Simulation summary

At the hybrid DFT (HSE06) level, Cu2BeSiTeSe3 (Pc) shows a calculated minimum direct band gap of 2.55 eV and a density ρ of 5.19 g/cm3. At the DFT (r2SCAN) level, AgNi2SbTe2 (P6_3/mmc, #194) shows an E_f of -0.15 eV/atom.